Simulation summary

| Formula | Space group | Case | Theory | Remark | Result | expt. |
|---|---|---|---|---|---|---|
| thallium bismuth selenide Tl<sub>3</sub>BiSe<sub>3</sub> | R3m, No. 160 | - | GGA-PBEsol | - | theoretical smallest direct gap 0.660 eV | - |
| 2H-WSe<sub>2</sub> | - | under +1.5% shear between [11-20] and [0001] | HSE06+D3(BJ) | - | theoretical smallest direct gap 1.944 eV | unstrained WSe2 (2H, P63/mmc): smallest direct gap 1.73 eV |
| Lu<sub>3</sub>O<sub>4</sub>Br | P4/mmm, No. 123 | - | AM05 | - | theoretical smallest direct gap 1.639 eV | - |
| NaLiSe | F-43m | - | HSE | - | theoretical smallest direct gap 3.522 eV; hole mass (harmonic mean over directions) 0.721 m_e | - |
| In<sub>6</sub>GaAs<sub>3</sub>Sb<sub>4</sub> | Cm, No. 8 | external pressure of 1 GPa | HSE | - | theoretical smallest direct gap 0.197 eV | - |
| antiperovskite Sr<sub>3</sub>PbO | - | - | HISS+SOC | doubtful: the k-points may have missed a band edge, or a crossing of bands | theoretical smallest direct gap 0.160 eV | - |
| Cd<sub>2</sub>SSe | R3m, No. 160 | - | LAK | - | theoretical smallest direct gap 1.462 eV | - |
| Pb<sub>3</sub>CdS<sub>2</sub>Se<sub>2</sub> | R3m, No. 160 | - | TASK | - | theoretical smallest direct gap 1.608 eV | - |
| rubidium silver carbide RbAgC<sub>2</sub> | P4/mmm, No. 123 | - | HSE | - | theoretical smallest direct gap 3.792 eV | - |
| BiCuSeO | P4/nmm, No. 129 | biaxial ε<sub>∥</sub> = -0.75%, (001) plane | optB88-vdW | - | theoretical smallest direct gap 0.582 eV | - |
| Cd2BeSSe2 | P3m1 | - | LAK | - | theoretical smallest direct gap 1.893 eV | - |
| SbOBr | P4/nmm, No. 129 | - | HSEsol | - | theoretical smallest direct gap 3.023 eV | - |